Calculated properties

## hexagonal Ca2Zn2GeSn (No. 187)
SCAN+rVV10 results
density of states within about 0.2 eV of the Fermi energy: 0.233 states/eV per atom

## trigonal Zr2TiVN4 (No. 156), with the lattice vectors of Zr2TiNbN4
HISS results
calculated bandgap energy: 0.0 eV

## orthorhombic ZrIrCu (No. 63)
DFT-LDA results
density of states within about 0.2 eV of the Fermi energy: 0.551 states/eV per atom

## tetragonal CsRb3Se2 (No. 115)
N12 results
average volume per atom: 45 A^3/atom

## Ga5As4Sb (Imm2)
GFN1-xTB (tight binding) results
K_0: 56 GPa

## cubic gallium antimonate (No. 216)
r2SCAN meta-GGA results
average volume per atom: 25 A^3/atom

## rhombohedral MgHgZn3Te5 (No. 160)
DFT (PBEsol) results
Debye temperature (elastic): 188.4 K

## tetragonal Ga4NP2As (No. 115)
CAM-B3LYP results
calculated smallest valence-to-conduction band gap at the same k-point: 3.702 eV